{"formula": "InP", "sg": "F-43m", "case": "ordered C-for-P substitution (1 per 8 P sites), neutral In8P7C supercell, space group F-43m, uniaxial tension along [111], all other stress components relaxed", "xc": "RPBE", "true tensile stress σ at ε = 1% [GPa]": 0.87, "true tensile stress σ at ε = 2.5% [GPa]": 2.15, "true tensile stress σ at ε = 5% [GPa]": 4.25, "true tensile stress σ at ε = 7.5% [GPa]": 6.16, "true tensile stress σ at ε = 10% [GPa]": 7.84, "true tensile stress σ at ε = 12.5% [GPa]": 8.93}